Simulation summary

At the BEEF-vdW level, the (100) facet of Ru₂SrSiP [I4mm] (film thickness 8.2 Å) (remark: doubtful: it includes the strain energy of another functional's geometry) shows a surface energy per unit area of 1.67 J/m^2.

According to r2SCAN meta-GGA, the (10-11) surface of Pt3Cu2 [R-3m] (9.4 Å film) has a surface energy per unit area of 2.04 J/m^2.

According to DFT-LDA, the (001) facet of barite (barium sulfate) (film thickness 3.6 Å) (remark: doubtful: it includes the strain energy of another functional's geometry) has a surface energy per unit area of 0.60 J/m^2.

At the DFT (PBEsol) level, the (010) surface of Y6Zn5Al [Cmmm] (7.5 Å film) shows a surface energy per unit area of 1.15 J/m^2.

According to MACE-MPA-0 (machine-learned potential), the (010) facet of NiWO₄ (nickel tungstate) [P2/c] (film thickness 11.2 Å) (remark: not the ground state) has a surface energy per unit area of 1.10 J/m^2.

According to DFT (PBEsol), the (100) facet of VIr₈Ni₂ intermetallic [C2/m] (film thickness 13.0 Å) has a surface energy per unit area of 2.92 J/m^2.

At the DFT-LDA level, the (100) facet of RhPt₈Pd₂ intermetallic [C2/m] (film thickness 20.3 Å) (remark: doubtful: it includes the strain energy of another functional's geometry) shows a surface energy per unit area of 2.37 J/m^2.

At the r2SCAN meta-GGA level, the (110) facet of Ta₃W₂Ru intermetallic [P4/mmm] (film thickness 4.5 Å) shows a surface energy per unit area of 3.01 J/m^2.

According to HSE06 hybrid DFT, the (010) facet of β-RbCO₂ (film thickness 5.6 Å) (remark: doubtful: it includes the strain energy of another functional's geometry) has a surface energy per unit area of 1.61 J/m^2.

According to vdW-DF3-opt2, the (101) facet of BaCaGa intermetallic [P4/nmm] (film thickness 4.3 Å) (remark: doubtful: it includes the strain energy of another functional's geometry) has a surface energy per unit area of 0.57 J/m^2.

At the HISS level, the (110) facet of L10 RhV (film thickness 3.8 Å) (remark: doubtful: it includes the strain energy of another functional's geometry) shows a surface energy per unit area of 2.71 J/m^2.

At the PET-OMAD-S (machine-learned potential) level, the (11-20) facet of Zr₄CSb₂As [P-3m1] (film thickness 3.6 Å) (remark: doubtful) shows a surface energy per unit area of 1.28 J/m^2.

According to r²SCAN+SOC, the (110) facet of Ba₂SrMg intermetallic [P4/mmm] (film thickness 18.3 Å) has a surface energy per unit area of 0.38 J/m^2.

According to HSEsol, the (11-20) facet of LaAu₄AgGa₂ intermetallic [R-3m] (film thickness 8.9 Å) (remark: doubtful: it includes the strain energy of another functional's geometry) has a surface energy per unit area of 1.01 J/m^2.

At the r2SCAN meta-GGA level, the (001) facet of RhGa₄ intermetallic [P-42₁c] (film thickness 9.7 Å) shows a surface energy per unit area of 1.09 J/m^2.

At the mBEEF level, the (0001) facet of MgGa₂ intermetallic [P6₃/mmc] (film thickness 3.4 Å) (remark: doubtful: it includes the strain energy of another functional's geometry) shows a surface energy per unit area of 1.53 J/m^2.

At the SevenNet-0 (machine-learned potential) level, the (100) facet of MoAlSb (molybdenum aluminum antimonide) [I4mm] (film thickness 8.6 Å) shows a surface energy per unit area of 0.91 J/m^2.

At the mBEEF level, the (100) facet of LaZrNbN₃ (lanthanum zirconium niobium nitride) [P2₁/m] (film thickness 11.2 Å) (remark: doubtful: it includes the strain energy of another functional's geometry) shows a surface energy per unit area of 1.96 J/m^2.

At the EAM (force field) level, the (110) facet of W₅Mo intermetallic [P4/mmm] (film thickness 8.9 Å) shows a surface energy per unit area of 2.50 J/m^2.

According to DFT (PBEsol), the (001) facet of FeCo₃Ge (iron cobalt germanide) [Cmcm] (film thickness 4.0 Å) has a surface energy per unit area of 2.12 J/m^2.

At the HSE06 hybrid DFT level, the (010) facet of Ta₃V₂Mo₃ intermetallic [Immm] (film thickness 11.2 Å) (remark: doubtful: it includes the strain energy of another functional's geometry) shows a surface energy per unit area of 2.95 J/m^2.

According to DFT-LDA, the (110) facet of ordered Sn₀.₅Si₁.₅GeC [Fmm2] (film thickness 9.8 Å) (remark: doubtful: it includes the strain energy of another functional's geometry) has a surface energy per unit area of 1.05 J/m^2.

At the HSE06 hybrid DFT level, the (10-10) facet of BaMgAu₂Zn₂ intermetallic [P-3m1] (film thickness 15.6 Å) (remark: doubtful: it includes the strain energy of another functional's geometry) shows a surface energy per unit area of 0.91 J/m^2.

According to r2SCAN meta-GGA, the (010) surface of Ba2GeO2Te2 [P21/m] (12.8 Å film) (remark: doubtful: it includes the strain energy of another functional's geometry) has a surface energy per unit area of 0.24 J/m^2.